First-principles data

Crystal & Symmetry & Case & Method & Remark & Result & expt. \\
\hline
SrLa2S2F4 & I4/mmm & Ba substituting for La, 1 in 10 & DSH & doubtful & total spin moment per cell 1 μ_B & - \\
ZnPtZr & P-62m & - & LDA & - & density of electronic states g(E) within roughly 0.4 eV on either side of the Fermi level 0.610 states/eV per atom & - \\
In$_3$Zr$_5$ & Fmmm & (110) slab, 10.2 Å thick film & r2SCAN & - & E$_{vac}$ − E$_F$ 4.2 eV & - \\
SnPb$_4$Te$_5$ & I4/mmm & - & HSE06 & - & calculated bandgap 0.9 eV & Pb0.8Sn0.2Te (alloy, Fm-3m): band gap = 0.21 eV (300 K, p-type, electrolyte contact, near-surface region, capacitance-voltage extrapolation) \\
PtInAgO$_4$ & Imma & Pb substitutional on In (Pb$_{\mathrm{In}}$), 1 in every 4 substituted & r2SCAN & - & cell parameter a 6.270 Å; b 6.652 Å; c lattice constant 9.247 Å; average bond length at the dopant site (6 nearest neighbors) 2.375 Å; ΔV/V (per-atom volumes) 2.034 % & - \\
Mo$_3$TiS$_7$Se & Pm & neutral S vacancy (V$_{\mathrm{S}}$) (site 4 of 7), 24-atom supercell, elemental reference states & PET-OMat-S (machine-learned potential) & doubtful: it includes the strain energy of another functional's geometry & E$_f$ 1.8 eV & - \\
Sc$_4$SbTe$_4$ & C2/m & - & PBEsol & - & density of electronic states g(E) within roughly 0.4 eV on either side of the Fermi level 0.334 states/eV per atom & - \\
ordered Hf$_{0.5}$Ti$_{1.5}$Mn & P4/mmm & - & HSE06 & - & calculated bandgap 0.0 eV & - \\